Calculated properties

Nb2W4Mo3 (P-3m1, #164); r2SCAN; density of states within about 0.2 eV of the Fermi level: 0.438 states/eV per atom
CdHg3S2SeTe (Amm2, #38); PET-OMat-S (machine-learned potential); volume: 30.2 Å³/atom
VCr3 (010) surface (Cmcm, #63), film thickness 8.0 Å; HSE06; work function: 4.92 eV
HfNb2Mo (110) surface (P4/mmm, #123), film thickness 6.8 Å; LDA (remark: doubtful: it includes the strain energy of another functional's geometry); surface energy: 2.40 J/m2
MgPbSnSe3 (P3m1), (11-20) surface, 4.1 Å film; LDA; computed band gap: 1.78 eV
SnTe3 (P4/mmm), (110) surface, 9.4 Å film; r2SCAN; surface energy: 0.17 J/m2
L12 NbIr3, Sc(Nb), sublattice concentration 1/8; PET-OMat-S (machine-learned potential); substitution energy: -0.61 eV
Zr8Cr3Pt (C222); PBEsol; formation energy: -0.06 eV/atom
NaCaCrH6 (F-43m, #216), Zn(Cr), sublattice concentration 1/4; optB86b-vdW; net spin moment of the cell: 10 μB; largest spin moment on one atom: 2.776 μB
SrRhAs (P63/mmc, #194); HSE06; computed band gap: 0.00 eV
ZnHfN2 (P3m1, #156), P(N) (6-fold site), sublattice concentration 1/18; HISS; computed widest gap near the Fermi level: 3.391 eV; computed gap between filled and empty levels: 3.391 eV
divanadium pentoxide (C2/m, #12), 2D form, 2-layer; optB86b-vdW; electron affinity: 6.89 eV; vs measured: V2O5 (Pmmn): electron affinity 6.46 eV